{"formula": "VTaO5", "sg": "Pm", "xc": "HSEsol", "calculated VBM–CBM gap [eV]": 1.91}
{"formula": "ZnMgSe2", "sg": "P63mc", "case": "+3.6% biaxial strain in (0001), no Poisson relaxation", "xc": "GLLB-SC", "calculated VBM–CBM gap [eV]": 2.62}
{"formula": "Cd6TeS3Se2", "sg": "Cm", "case": "(001) in-plane biaxial strain of +0.5%", "xc": "DFT-r2SCAN", "calculated VBM–CBM gap [eV]": 0.96}
{"formula": "VHf3CN3", "sg": "I4mm", "case": "(001) in-plane biaxial strain of +1%", "xc": "MS2", "remark": "doubtful", "calculated VBM–CBM gap [eV]": 0.00}